DFT results

GGA-PBEsol run on Ir5Ni (space group Amm2), at 4 GPa finished: calculated VBM–CBM gap = 0.0 eV